Calculated properties

[TM] tetragonal Hg2SiTe4 in I-42m, (101) surface plane, 5.6 Å thick layer (remark: doubtful: it includes the strain energy of another functional's geometry): specific surface energy = 0.2 J/m^2
[PBEsol] TaRh3, thin (111)-oriented layer, ≈11 Å thick, Rh → Zn substitution at the outermost Rh sites: DOS near EF (about ±0.2 eV) = 0.648 states/eV per atom
[r2SCAN] tetragonal Mg3Ag4Al in I4/mmm: DOS near EF (about ±0.4 eV) = 0.225 states/eV per atom
[PBEsol] orthorhombic Nb2AlCo5 in C222: DOS near EF (about ±0.4 eV) = 1.046 states/eV per atom, spin polarisation near the Fermi level = -23.10 %, largest local spin magnetic moment μ_spin = 0.751 Bohr magnetons, excess enthalpy over a mechanical mixture of I4/mmm NbAl3 and I4/mmm NbCo3 = -32.62 meV atom⁻¹
[r²SCAN+SOC] La5GaAl2 in I4/mcm, neutral La vacancy (6-fold site), 32-atom cell: DOS near EF (about ±0.4 eV) = 0.930 states/eV per atom
[HSE12] CrSi2-type NbGe2, (0001) surface plane, 11.3 Å thick layer: DOS near EF (about ±0.2 eV) = 0.486 states/eV per atom
[MACE-MPA-0 (machine-learned potential)] ScRhZn4 in F-43m, neutral Sc-on-Rh antisite, 24-atom cell, from the pure elements: defect formation energy = 1.4 eV
[vdW-DF3-opt1] Zr6CO2 in P-31m: DOS near EF (about ±0.4 eV) = 0.858 states/eV per atom
[HSE06] Ti4Nb4Zn in I4/mmm (remark: doubtful: it includes the strain energy of another functional's geometry): ΔEf = 0.0 eV/atom
[PBEsol] trigonal MnNi3Ga2 in P-3m1, (11-20) surface plane, 8.1 Å thick layer: DOS near EF (about ±0.2 eV) = 0.618 states/eV per atom, spin polarisation near the Fermi level = -23.79 %, largest local spin magnetic moment μ_spin = 3.708 Bohr magnetons
[r2SCAN] tetragonal TiMn2Al in P4/mmm (remark: doubtful): DOS near EF (about ±0.4 eV) = 0.546 states/eV per atom, spin polarisation near the Fermi level = -30.88 %, largest local spin magnetic moment μ_spin = 2.562 Bohr magnetons
[HSE06] tetragonal SrPdAgGe2 in I-4m2, Sb-on-Ge substitution, 1/10 substitution: DOS near EF (about ±0.4 eV) = 0.344 states/eV per atom
[r²SCAN+SOC] Sr2GaAl7 in P-4m2: DOS near EF (about ±0.4 eV) = 0.233 states/eV per atom
[PBEsol] monoclinic Pb4AsI5 in C2/m, (010) surface plane, 8.9 Å thick layer: EA = 3.9 eV
[HSE06] RhPd, thin (11-20)-oriented layer, thickness ≈ 10 Å: calculated bandgap energy = 0.0 eV
[SevenNet-0 (machine-learned potential)] trigonal Mg7In2 in P-31m, (0001) surface plane, 7.8 Å thick layer: specific surface energy = 0.5 J/m^2
[PET-OMAD-S (machine-learned potential)] monoclinic Zn2PbSnTe4 in P2/m: Hill shear modulus = 18.22 GPa, aggregate Young's modulus Y (VRH) = 48.75 GPa, highest zone-center phonon frequency of the computed cell = 132.2 cm-1, Hill-averaged Poisson ratio = 0.338, longitudinal wave speed cL in a polycrystal = 3.162 km s⁻¹, transverse wave speed cT in a polycrystalline solid = 1.565 km s⁻¹
[HSE06] orthorhombic Ti3GaC in Cmmm: DOS near EF (about ±0.4 eV) = 0.453 states/eV per atom
[r2SCAN] trigonal Sc2In3Ga3N8 in P3m1, neutral vacancy on the In sublattice (site 3 of 3), 48-atom supercell, elemental reference states: defect formation energy = 6.5 eV
[HSE06] rhombohedral RhPt3 in R-3m, (11-20) surface plane, 8.2 Å thick layer (remark: doubtful: it includes the strain energy of another functional's geometry): specific surface energy = 2.2 J/m^2
[PET-OMAD-S (machine-learned potential)] Ti2Ta2C3 in C2/m: cell volume per atom = 12 A^3/atom
[PBEsol+DMFT] rhombohedral Rb2MnHgCl6 in R-3, neutral vacancy on the Cl sublattice, calculated in a cell of 30 atoms (remark: not the ground state): largest lasting magnetic moment of any d shell in the paramagnetic regime = 4.828 Bohr magnetons, instantaneous d-shell moment (maximum over sites) = 4.846 Bohr magnetons
[rVV10] trigonal Ga7AlTe4Se4 in P3m1, neutral Se antisite on the Ga site (site 6 of 7), calculated in a cell of 48 atoms (remark: doubtful: the moment doesn't fit the electron count, so bands are partly filled on this k-mesh): total spin magnetic moment of the cell = 0.881 Bohr magnetons, largest local spin magnetic moment μ_spin = 0.189 Bohr magnetons
[PBEsol] Mn6GaGe in P-6m2, Cr substituting for Mn (site 2 of 2), 1 in 18 (remark: doubtful): substitution energy = 0.0 eV
[r2SCAN] Ga2AlAsSe3 in Cm, (010) surface, 3.9 Å film: ionisation energy = 6.3 eV
[HSE06] tetragonal Na2ZnSnTe4 in I-4, Cd-on-Zn substitution, 1/4 substitution: calculated widest DOS gap near the Fermi level EF = 2.009 eV, calculated electronic gap between occupied and empty levels = 2.009 eV
[r2SCAN] cubic MgRuNiAl in F-43m, neutral Al antisite on the Ni site, calculated in a cell of 32 atoms: average outward breathing displacement of the defect's nearest neighbours = 0.099 Å, maximum host-atom displacement = 0.103 Å
[optB88-vdW] monoclinic WSTe in Cm, neutral vacancy on the S sublattice (site 3 of 4), 24-atom supercell, elemental reference states: defect formation energy = 3.6 eV
[r2SCAN] trigonal CaMgTeSO8 in P3m1: cell volume per atom = 14 A^3/atom
[PBEsol] tetragonal Sr4IrAu in P4/mmm: bulk modulus K = 36 GPa
[sX-LDA] rhombohedral CdCN2 in R-3m, (11-20) surface plane, 5.3 Å thick layer: calculated lowest direct band-gap energy E_dir = 2.837 eV
[rMS-RPBEl] hexagonal Zr5In3 in P63/mcm, neutral vacancy on the Zr sublattice (8-fold site), calculated in a cell of 32 atoms: DOS near EF (about ±0.4 eV) = 1.080 states/eV per atom